SnHgNa<sub>2</sub>S<sub>4</sub> (I-4) was studied in HSE06, where its magnetic moment per atom equals 0.00 μB/atom.
Within r2SCAN+rVV10, Nb<sub>2</sub>Mg<sub>3</sub>O<sub>8</sub> (Cmce) is found to have a magnetic moment per atom of 0.00 μB/atom.
GaCo<sub>4</sub>Fe<sub>3</sub> (R-3m) was studied in r2SCAN, where its magnetic moment per atom equals 1.88 μB/atom.
Within r2SCAN, TaIr (Pmma) is found to have a magnetic moment per atom of 0.00 μB/atom.
TiNb3O6 (R-3) was studied in r2SCAN+U+rVV10, where its magnetic moment per atom equals 0.00 μB/atom.
Na<sub>3</sub>Y<sub>3</sub>B<sub>4</sub>O<sub>12</sub> (P6<sub>3</sub>mc) was studied in r2SCAN+rVV10, where its magnetic moment per atom equals 0.00 μB/atom.
skutterudite IrP3 (Im-3) was studied in r2SCAN, where its magnetic moment per atom equals 0.00 μB/atom.
Within HSE06+D3, CuSbS<sub>3</sub> (P2<sub>1</sub>/c) is found to have a magnetic moment per atom of 0.00 μB/atom.
Within r2SCAN, SnInTe (R-3m) is found to have a magnetic moment per atom of 0.00 μB/atom.
Al<sub>2</sub>Zn<sub>3</sub>S<sub>6</sub> (C2) was studied in r2SCAN, where its magnetic moment per atom equals 0.00 μB/atom.
Zn<sub>5</sub>Te<sub>4</sub>S (R3m) was studied in r2SCAN, where its magnetic moment per atom equals 0.00 μB/atom.
Zn<sub>3</sub>AuCa<sub>2</sub> (Cm) was studied in r2SCAN, where its magnetic moment per atom equals 0.00 μB/atom.
ZnHgMg<sub>2</sub>Se<sub>4</sub> (I-42m) was studied in HSE06, where its magnetic moment per atom equals 0.00 μB/atom.
Within r2SCAN, InPd<sub>8</sub>Te<sub>2</sub> (P4mm) is found to have a magnetic moment per atom of 0.00 μB/atom.
BiKO<sub>2</sub> (C2/c) was studied in HSE06, where its magnetic moment per atom equals 0.00 μB/atom.
CrGeO<sub>4</sub> (C2/m) was studied in r2SCAN+U, where its magnetic moment per atom equals 0.33 μB/atom.